We ran HSE06 hybrid DFT on ordered GeSe<sub>0.75</sub>S<sub>0.25</sub> (Pm) (remark: doubtful: it includes the strain energy of another functional's geometry) and found that its energy relative to the composition-weighted average of GeSe and GeS in their Pnma forms is 4.496 meV per atom.